HSE06 ΔSCF on r2SCAN+rVV10 geometries predicts that a C atom (bonded to H, 2 C and Ru; one of 5 alike) of intact adsorbed RuCpEt(CO)2 on hydroxylated monoclinic HfO2(-111), with 2.3 terminal OH and 2.3 bridging OH per nm² (coverage 0.76 per nm²) (remark: its lab check passed, but had no case like this) has a C 1s core-level binding energy (CLBE, from the surface's pre-adsorption vacuum level, aligned to one measured peak) of 290.54 eV. HSE06 ΔSCF on r2SCAN+rVV10 geometries predicts that a C atom (in C6H18N3Sn; bonded to 3 H and N; one of 6 alike) of the adsorbed product of the step O-H* + Sn(NMe2)4 → O-Sn(NMe2)3* + HNMe2 on amorphous SiO2 with 4.1 OH per nm² (coverage 0.69 per nm²) (remark: its lab check passed, but had no case like this; one small patch, and a learned potential made the glass; the surface is metastable, as it has a lower form; the product may have lower forms) has a C 1s core-level binding energy (CLBE, from the surface's pre-adsorption vacuum level, aligned to one measured peak) of 291.44 eV.